Formula; Space group; observed; Method; Result
BiGeTe3; Cmc21; -; r²SCAN+rVV10; "density 6.45 g/cm³; energy above the lowest-energy combination of other phases -28 meV/atom; atomisation energy per atom 3.01 eV/atom"
As2SiSn; P3m1, No. 156; -; r²SCAN+rVV10; "density 4.73 g/cm³; energy above the lowest-energy combination of other phases 118 meV/atom; atomisation energy per atom 3.59 eV/atom"
C8MoNb6Ti; Fm-3m, No. 225; -; r²SCAN; "density 7.52 g/cm³; energy above the lowest-energy combination of other phases 38 meV/atom; atomisation energy per atom 7.47 eV/atom; electronic density of states at the Fermi level N(E_F) 0.31 per eV per atom"
3R-molybdenum(IV) sulfide; -; "density 5.0098 g/cm³ (3R, single crystal); MoS2 (P63/mmc): cohesive energy 5.13 eV per atom (heats of formation)"; r²SCAN+rVV10; "density 4.91 g/cm³; energy above the lowest-energy combination of other phases -258 meV/atom; atomisation energy per atom 5.04 eV/atom"
SbAsTe3; C2/m; -; r²SCAN+rVV10; "density 6.19 g/cm³; energy above the lowest-energy combination of other phases -2 meV/atom; atomisation energy per atom 2.74 eV/atom"
NaMg2Bi2; C2/m; -; r²SCAN+rVV10; "density 5.57 g/cm³; energy above the lowest-energy combination of other phases 56 meV/atom; atomisation energy per atom 2.33 eV/atom; electronic density of states at the Fermi level N(E_F) 0.12 per eV per atom"
Ag3Ge2P6Si3; I-43m, No. 217; -; r²SCAN; "density 4.60 g/cm³; energy above the lowest-energy combination of other phases -35 meV/atom; atomisation energy per atom 3.77 eV/atom"
Al10Li5N20Nb3V2; P21/m, No. 11; -; r²SCAN; "density 3.90 g/cm³; atomisation energy per atom 5.48 eV/atom"
BiHf2LaO7; P43, No. 78; -; r²SCAN; "density 8.61 g/cm³; energy above the lowest-energy combination of other phases 8 meV/atom; atomisation energy per atom 6.78 eV/atom"
diindium pentatelluride(I); -; -; r²SCAN+rVV10; "density 5.87 g/cm³; energy above the lowest-energy combination of other phases -6 meV/atom; atomisation energy per atom 2.85 eV/atom"
Sc2ZnB6; P6/mmm; -; r²SCAN; "density 4.19 g/cm³; energy above the lowest-energy combination of other phases 93 meV/atom; atomisation energy per atom 5.70 eV/atom; electronic density of states at the Fermi level N(E_F) 0.18 per eV per atom"
C6F2Rb3; R-3m, No. 166; -; r²SCAN; "density 3.30 g/cm³; energy above the lowest-energy combination of other phases 23 meV/atom; atomisation energy per atom 5.57 eV/atom; electronic density of states at the Fermi level N(E_F) 0.19 per eV per atom"
CuAu-I AlAs2Ga; -; -; r²SCAN+rVV10; "density 4.52 g/cm³; energy above the lowest-energy combination of other phases 4 meV/atom; atomisation energy per atom 3.74 eV/atom"
Cu3Mg2Sr2Zn12; R-3m, No. 166; -; r²SCAN; "density 6.34 g/cm³; energy above the lowest-energy combination of other phases 38 meV/atom; atomisation energy per atom 2.11 eV/atom; electronic density of states at the Fermi level N(E_F) 0.34 per eV per atom"
B4Be5V2; Fmmm, No. 69; -; GGA-PBEsol; "density 3.57 g/cm³; energy above the lowest-energy combination of other phases 261 meV/atom; electronic density of states at the Fermi level N(E_F) 0.35 per eV per atom"
InN4Y3; Pm-3m, No. 221; -; r²SCAN; "density 6.37 g/cm³; atomisation energy per atom 5.66 eV/atom; electronic density of states at the Fermi level N(E_F) 0.005 per eV per atom"